Computed values

Crystal  Case  Method  Remark  Result
H-terminated Ge(110) (one H per top Ge atom) with 1.5 HCl per nm² adsorbed  1.36 nm² surface cell  r2SCAN+rVV10  a rebuilt layer, which a real surface needn't reach; from a provisional projection  mean Ge–Ge back-bond ICOHP before modification (intact bonds, lifted surface Ge bonded to 1 added H) -5.32 eV; avg. ICOHP, intact back bonds to Ge (modified surface, lifted surface Ge bonded to 1 added H) -5.33 eV
cleavage of ZrHBr3* into ZrBr3* + H* on a D0₂₃ ZrAl3(110) slab terminated by Al  -  r2SCAN+rVV10//rev-vdW-DF2  the same calculation in rev-vdW-DF2 missed its lab check  forward barrier E<sub>a</sub>,fwd, referenced to the adsorbed reactant 0.73 eV